DFT results

tetragonal In3P2As (space group I-4m2, no. 119), (100)-oriented surface, 8.5 Å film
functional: HSE06
calculated band gap: 1.70 eV